Simulation summary

Q: What does LDA give for Li3Ru in P63/mmc?
A: The density of states within about 0.2 eV of the Fermi level is 0.917 states/eV per atom and the largest spin moment on one atom is 0.000 μB.

Task: estimate the GGA-PBEsol result for hexagonal Ca3PtAl3Sn2 in P-62m (remark: doubtful: the average over energy may be far from the value at the Fermi level itself, and can even change the other way).
Answer: density of states within about 0.2 eV of the Fermi level 0.361 states/eV per atom

Q: What does GGA-PBEsol give for C49 ZrSi2 (at p = 3 GPa)?
A: The density of states within about 0.2 eV of the Fermi level is 0.215 states/eV per atom.

Task: estimate the optPBE-vdW result for rhombohedral In4BP4Sb in R3m (at p = 3 GPa) (remark: doubtful).
Answer: density of states within about 0.2 eV of the Fermi level 0.127 states/eV per atom

Task: estimate the HSE result for tetragonal Zr2Cu2Ag2InAl in P-4m2 (using the Zr2Pd2Ag2InAl cell parameters) (remark: doubtful: the k-mesh, or the interpolation on it, may be too coarse).
Answer: density of states within about 0.2 eV of the Fermi level 0.326 states/eV per atom

Task: estimate the MVS result for monoclinic MgRuPb2O6 in C2/m.
Answer: density of states within about 0.2 eV of the Fermi level 0.194 states/eV per atom, spin polarisation near the Fermi level 76.22 % and largest spin moment on one atom 1.658 μB

Task: estimate the SOGGA result for cubic PtCd2 in Fm-3m.
Answer: density of states within about 0.2 eV of the Fermi level 0.314 states/eV per atom and mean Fermi velocity 10.35 10⁵ m/s

Q: What does LDA give for CsCl-type PdIn ((111) plane strained biaxially by +2%)?
A: The density of states within about 0.2 eV of the Fermi level is 0.361 states/eV per atom, the mean Fermi velocity is 9.755 10⁵ m/s, the energy relative to the unstrained cell is 8.546 meV/atom and the mean in-plane stress, positive in tension is 4.319 GPa.

Q: What does r²SCAN give for cubic Ni6BSn2 in Fm-3m?
A: The density of states within about 0.2 eV of the Fermi level is 0.623 states/eV per atom.

Q: What does GGA-PBEsol give for hexagonal SrPt3Ga2 in P6/mmm?
A: The density of states within about 0.2 eV of the Fermi level is 0.254 states/eV per atom.

Q: What does LDA give for TaZr3C4 in Pm-3m (on the lattice of TaTi3C4)?
A: The density of states within about 0.2 eV of the Fermi level is 0.216 states/eV per atom.

Task: estimate the HSE result for hexagonal ScIr2Al3 in P6/mmm.
Answer: density of states within about 0.2 eV of the Fermi level 0.458 states/eV per atom

Task: estimate the r2SCAN+rVV10 result for tetragonal LaCuAuGe2 in I-4m2.
Answer: density of states within about 0.2 eV of the Fermi level 0.254 states/eV per atom

Q: What does GGA-PBEsol give for ZrSi2-type HfGe2 ((001) plane strained biaxially by -0.75%)?
A: The density of states within about 0.2 eV of the Fermi level is 0.262 states/eV per atom, the energy relative to the unstrained cell is 1.216 meV/atom and the mean in-plane stress, positive in tension is -1.549 GPa.

Task: estimate the HSE result for tetragonal SrCuPtGe2 in I-4m2.
Answer: density of states within about 0.2 eV of the Fermi level 0.381 states/eV per atom

Q: What does HSEsol give for cubic Hf2PdAg in Fm-3m?
A: The density of states within about 0.2 eV of the Fermi level is 0.892 states/eV per atom and the mean Fermi velocity is 4.434 10⁵ m/s.

Task: estimate the GGA-PBEsol result for Cu4Zn2Al in I4/mmm.
Answer: density of states within about 0.2 eV of the Fermi level 0.268 states/eV per atom

Q: What does HSE give for tetragonal Ti2Ru4NiAl3 in P4mm?
A: The density of states within about 0.2 eV of the Fermi level is 0.280 states/eV per atom.

Task: estimate the WC result for tetragonal Ir2PtNiAl2 in P4mm (using the Co2PtNiAl2 cell parameters).
Answer: density of states within about 0.2 eV of the Fermi level 0.652 states/eV per atom

Q: What does HSE12 give for ZrPd2In in Fm-3m?
A: The density of states within about 0.2 eV of the Fermi level is 0.505 states/eV per atom and the mean Fermi velocity is 5.122 10⁵ m/s.

Q: What does r2SCAN+D3(BJ) give for SiGe4C in P3m1 (at 3 GPa)?
A: The density of states within about 0.2 eV of the Fermi level is 0.070 states/eV per atom.

Task: estimate the BLYP result for hexagonal NbAu3 in P63/mmc (using the NbPd3 cell parameters).
Answer: density of states within about 0.2 eV of the Fermi level 1.121 states/eV per atom

Task: estimate the r²SCAN result for cubic Nb3W in Pm-3n (shear strain of +2.25% between the [001] and [110] directions).
Answer: density of states within about 0.2 eV of the Fermi level 1.167 states/eV per atom, energy relative to the unstrained cell -0.533 meV/atom and shear stress -0.179 GPa

Task: estimate the r²SCAN result for tetragonal Hf2NbRu2Cu in P4mm.
Answer: density of states within about 0.2 eV of the Fermi level 0.340 states/eV per atom, Drude plasma energy (mean over directions) 2.850 eV, Drude plasma energy (in the basal plane) 3.119 eV, resistivity times mean free path, ρλ (mean over directions) 31.89 10⁻¹⁶ Ω m² and resistivity times mean free path, ρλ (in the basal plane) 26.30 10⁻¹⁶ Ω m²